Computed values

LAK predicts that CuGe2P3 [Imm2] has a calculated minimum direct band gap of 0.399 eV. Experimentally, CuGe2P3 (E1, F-43m) has an optical gap of 0.9 eV (powder, 300 K, diffuse reflection).

DFT (PBEsol) predicts that ScInAl2N4 [Cm] has a conduction-band effective mass of 0.60 m_e.

PBE0 gives AgIn2AsS2 [I-4m2] a calculated bandgap energy of 1.4 eV.

r2SCAN meta-GGA predicts that VCrSe4 [P2/m] has a magnetization M of 0.5 μ_B/atom.

DFT (PBEsol) predicts that Ta4GeSi [I422] (remark: without LO-TO splitting) has a top zone-centre optical mode of 397 cm⁻¹.

r2SCAN+rVV10 predicts that CaInVF6 [P312] (-2.25% uniaxial strain along [0001]) has a volume of 17 Å3/atom.

DFT-LDA gives HfTe [Pnma] a density of states within about 0.4 eV of the Fermi energy of 0.396 states/eV per atom.

mBEEF gives VRh3Ga2 [P4/mmm] a density of states within about 0.2 eV of the Fermi energy of 0.462 states/eV per atom.

r2SCAN meta-GGA predicts that GeSi4C5 [I-4] has a B0 of 219 GPa.

r2SCAN meta-GGA predicts that CaRhSn5 [P4/mmm] has a formation energy per atom of -0.3 eV per atom.

HSEsol predicts that YAu2Ga3 [P6/mmm] has a calculated bandgap energy of 0.0 eV.

PET-OMat-S+D3(BJ) (machine-learned potential) predicts that CdZn2SeTe2 [P3m1] has a B0 of 47 GPa.